{"compound": "CrCuGa₂", "space_group": "No. 123", "method": "r²SCAN", "interband contribution to ε2 at 3 eV": 18, "interband contribution to ε2 at 5 eV": 9.6}
{"compound": "LaYRh6B4", "space_group": "Pmmm", "method": "r²SCAN", "interband contribution to ε2 at 3 eV": 14, "interband contribution to ε2 at 5 eV": 9.0}
{"compound": "CuAu₇Al₂", "space_group": "No. 139", "method": "r²SCAN", "interband contribution to ε2 at 0.5 eV": 120, "interband contribution to ε2 at 0.75 eV": 58, "interband contribution to ε2 at 1 eV": 44, "interband contribution to ε2 at 1.25 eV": 19, "interband contribution to ε2 at 1.5 eV": 11, "interband contribution to ε2 at 2 eV": 6.5}
{"compound": "CuAg4Ga7", "space_group": "P-3m1", "method": "r²SCAN", "interband contribution to ε2 at 0.5 eV": 145, "interband contribution to ε2 at 0.75 eV": 88, "interband contribution to ε2 at 1 eV": 52, "interband contribution to ε2 at 1.25 eV": 30, "interband contribution to ε2 at 1.5 eV": 24, "interband contribution to ε2 at 2 eV": 21}
{"compound": "Pd₈CuSi₂", "space_group": "No. 71", "method": "r²SCAN", "interband contribution to ε2 at 0.5 eV": 96, "interband contribution to ε2 at 0.75 eV": 57, "interband contribution to ε2 at 1 eV": 41, "interband contribution to ε2 at 1.25 eV": 35, "interband contribution to ε2 at 1.5 eV": 30, "interband contribution to ε2 at 2 eV": 19}
{"compound": "Ca2NiRhGe4", "space_group": "Amm2", "method": "r²SCAN", "interband contribution to ε2 at 0.5 eV": 54, "interband contribution to ε2 at 0.75 eV": 26, "interband contribution to ε2 at 1 eV": 22, "interband contribution to ε2 at 1.25 eV": 20, "interband contribution to ε2 at 1.5 eV": 15, "interband contribution to ε2 at 2 eV": 11}
{"compound": "L12 Cu₃Ag", "method": "r²SCAN", "interband contribution to ε2 at 0.5 eV": 19, "interband contribution to ε2 at 0.75 eV": 5.2, "interband contribution to ε2 at 1 eV": 1.9, "interband contribution to ε2 at 1.25 eV": 0.81, "interband contribution to ε2 at 1.5 eV": 0.41, "interband contribution to ε2 at 2 eV": 5.4}
{"compound": "Hf₃Pd₄Zn₄", "space_group": "No. 71", "method": "r²SCAN", "interband contribution to ε2 at 3 eV": 12, "interband contribution to ε2 at 5 eV": 8.3}
{"compound": "Ca₂AgSn₈", "space_group": "No. 123", "method": "r²SCAN", "interband contribution to ε2 at 0.5 eV": 170, "interband contribution to ε2 at 0.75 eV": 106, "interband contribution to ε2 at 1 eV": 70, "interband contribution to ε2 at 1.25 eV": 43, "interband contribution to ε2 at 1.5 eV": 32, "interband contribution to ε2 at 2 eV": 17}
{"compound": "Zr4AlC2S", "space_group": "P-6m2", "method": "r²SCAN", "interband contribution to ε2 at 3 eV": 12, "interband contribution to ε2 at 5 eV": 9.2}
{"compound": "FeRhCu", "space_group": "No. 129", "method": "r²SCAN", "interband contribution to ε2 at 3 eV": 16, "interband contribution to ε2 at 5 eV": 6.4}
{"compound": "Y₄CBi₂", "space_group": "No. 139", "method": "r2SCAN+rVV10", "interband contribution to ε2 at 0.5 eV": 42, "interband contribution to ε2 at 0.75 eV": 25, "interband contribution to ε2 at 1 eV": 17, "interband contribution to ε2 at 1.25 eV": 12, "interband contribution to ε2 at 1.5 eV": 8.1, "interband contribution to ε2 at 2 eV": 5.5}